Computed values

## Al$_4$Ga$_3$MgSr$_2$ in C222, Ca$_{Sr}$ defect, on 1 of 6 sublattice sites
DFT-PBEsol results
substitutional energy: 0.18 eV

## AgF$_5$Rh in C2/c, v$_{F}^{×}$ defect (site 1 of 3), cell size N$_{atoms}$ = 28
r2SCAN+rVV10 results
mean density of states in a window of roughly ±0.4 eV centred on E$_F$: 0.442 states/eV per atom
spin polarization near the Fermi level: -64.03 %
total magnetization of the cell: 4.997 Bohr magnetons
largest local magnetic moment (spin contribution): 0.764 Bohr magnetons